Calculations on As substituting for Se (next to 3 Mo) in WMo3S5Se3 (Pm) (1 in 6) with PET-OMat-S+D3(BJ) (machine-learned potential) yield a ΔE_sub of 1.10 eV.
With DFT-PBEsol, we obtain for a Ge_As center in zinc-blende indium arsenide (F-43m) (1/16 substitution) (remark: doubtful: it includes the strain energy of another functional's geometry) a ΔE_sub of 1.11 eV.
With DFT (LDA), we obtain for a P_S center (site 1 of 4) in Mo3S4SeTe (Cm) (1/20 substitution) (remark: doubtful: it includes the strain energy of another functional's geometry) a ΔE_sub of 1.87 eV.
Calculations on a Nb_Zr center in ordered Zr0.5Ti0.5N (R-3m) (1/7 substitution) with DFT (LDA) yield a ΔE_sub of 1.26 eV.
With PBE+D3(BJ), we obtain for an As_C center in Pb2CSe2 (I-4m2) (1/5 substitution) a ΔE_sub of -2.57 eV.
With r2SCAN+D3(BJ)-ATM, we obtain for a Ge_N center in w-indium nitride (1/18 substitution) (remark: doubtful: it includes the strain energy of another functional's geometry) a ΔE_sub of 3.28 eV.
With DFT-PBE, we obtain for a N_O center (next to 2 Si and 1 Zn) in zinc metasilicate (C2/m) (1/18 substitution) a ΔE_sub of 4.27 eV.
With PBE+D3(BJ), we obtain for a Mo_W center (next to 6 Se) in tungsten sulfoselenide (P-6m2) (1/12 substitution) a ΔE_sub of -0.38 eV.
Calculations on a Sc_Nb center in NbMoS4 (P-6m2) (1/4 substitution) with PET-OMat-S (machine-learned potential) (remark: doubtful: it includes the strain energy of another functional's geometry) yield a ΔE_sub of -0.17 eV.
Calculations on an In_Ga center in ordered Ga0.2Al0.8N (R3m) (1/4 substitution) with PET-OMat-S (machine-learned potential) yield a ΔE_sub of 1.87 eV.
Calculations on an O_As center (site 4 of 4) in Ga5AlAs6 (R3) (1/12 substitution) with MACE-MPA-0 (machine-learned potential) yield a ΔE_sub of -1.77 eV.
Calculations on an I_Cl center in K3BaSe2Cl (P4/mmm) (1/4 substitution) with PET-MAD-S 1.6 (machine-learned potential) yield a ΔE_sub of 1.07 eV.
With DFT-PBE, we obtain for a P_C center in ordered Hf0.5Zr0.5C (R-3m) (1/14 substitution) (remark: doubtful: it includes the strain energy of another functional's geometry) a ΔE_sub of 0.21 eV.
With PET-OMAD-S (machine-learned potential), we obtain for I substituting for S (next to 3 Mo) in NbMoS2Se2 (P3m1) (under -0.8% of biaxial strain in the (0001) plane, 1 in 8) (remark: doubtful: it includes the strain energy of another functional's geometry) a ΔE_sub of 1.14 eV.
With PET-OMat-S (machine-learned potential), we obtain for a Zn_Al center (site 2 of 4) in Al7P3As4 (C2) (1/14 substitution) a ΔE_sub of 1.05 eV.
Calculations on a Mn_Cr center in Cr3Ga (Pm-3n) (1/24 substitution) with MACE-MPA-0 (machine-learned potential) yield a ΔE_sub of 0.01 eV.